Computed values

* AsGa₃In₃P₅ (P3m1, No. 156), neutral P vacancy defect (Vac_P) (site 4 of 5), periodic cell with 36 atoms: r2SCAN net spin moment of the cell 0.992 μB, largest spin moment on one atom 0.109 μB
* CrS₃Sc (R-3, No. 148), Lu replacing Sc (Lu_Sc), site fraction 1/6: PBEsol net spin moment of the cell 18 μB, largest spin moment on one atom 2.694 μB
* Mg₂O₄Si (Fd-3m, No. 227), Mo replacing Si (Mo_Si), site fraction 1/8: r2SCAN+rVV10 net spin moment of the cell 2 μB, largest spin moment on one atom 1.148 μB
* IrLa₆O₁₂ (R-3, No. 148), neutral O vacancy defect (Vac_O) (next to 1 Ir), periodic cell with 38 atoms: r2SCAN net spin moment of the cell 4 μB, largest spin moment on one atom 1.015 μB